| Crystal | Case | Theory | ¹³C isotropic hyperfine parameter a_iso [MHz] | Anisotropic ¹³C HFC A_aniso (A∥ = A_iso + 2A_aniso) [MHz] | Spin-up minus spin-down electron count in the atom's Voronoi cell [electrons] | Spin-up minus spin-down s occupation in the atom's PAW sphere [electrons] | Np↑ − Np↓ in the atom's PAW sphere [electrons] |
|---|---|---|---|---|---|---|---|
| diamond (carbon) | Al–O defect pair (Al(C)–O(C)), charge -2, spin 1/2, about C1 symmetry, nucleus: C with 4 C at 1.48 to 1.56 Å, 1.48 Å from the atom with the most spin | HSE06 | -24.5 | 1.61 | 0.003 | -0.004 | -0.016 |